DFT results

- 4H-SiC (P6_3mc, No. 186), Fe_Si, 4H polytype, charge 0, spin 2, on the hexagonal site of Si, about Cs symmetry, nucleus: Si with 4 C at 1.86 to 1.89 Å, 3.09 Å from the atom with the most spin, the higher in isotropic coupling's size of 2 such: PBEsol on HSE06 geometries integrated spin magnetization in the atom's Voronoi volume 0.029 electrons